{"compound": "amorphous Si3N4 surface with 4.3 NH2 nm⁻² and 4.3 NH nm⁻²", "system": "H2O adsorbed on a full inhibitor layer of benzotriazole (bound by benzotriazole + NH2* → C6H4N3* + NH3; 3.4 per nm²), in-plane cell area 1.16 nm²", "method": "rev-vdW-DF2//r2SCAN+rVV10", "remark": "r2SCAN+rVV10 missed its lab check on layers' densities and losses; one patch of a glass that a learned potential made; the slab has a lower form", "molecular adsorption energy (negative if bound) [eV]": -0.58}
{"compound": "interstitial H near SiO2 on Si-strained Si0.75Ge0.25(110)", "system": "0.1 Å from interface 2 inside Si0.75Ge0.25, charge-dependent bonding: 2 Si at +1, 1 Si at -1", "method": "HSE06", "remark": "one site in one model; a metastable level; its depth differs with its charge; this method missed its lab check", "transition level above valence band of Si0.75Ge0.25 (+1/0) [eV]": 0.66, "transition level below conduction band of Si0.75Ge0.25 (+1/0) [eV]": 0.23, "transition level above valence band of amorphous SiO2 (+1/0) [eV]": 4.53, "transition level below conduction band of amorphous SiO2 (+1/0) [eV]": 2.94}
{"compound": "formation of the SiI3⁺/Br⁻ ion pair in electron collisions with free SiBrI3 molecules", "method": "r2SCAN-D4//ωB97X-D3(BJ)", "remark": "not checked against measurements", "thermochemical threshold energy at 0 K [eV]": 7.44}
{"compound": "isolated neutral Mn–Zn diatomic system", "system": "lowest state found, E(AB) − E(A) − E(B)", "method": "scalar-relativistic CCSD(T)", "remark": "not checked against measurements", "interaction energy (0.6 Å apart) [eV]": 635.8, "interaction energy (0.7 Å apart) [eV]": 366.5, "interaction energy (0.8 Å apart) [eV]": 224.7, "interaction energy (0.9 Å apart) [eV]": 142.0, "interaction energy (1 Å apart) [eV]": 90.61, "interaction energy (1.1 Å apart) [eV]": 59.05}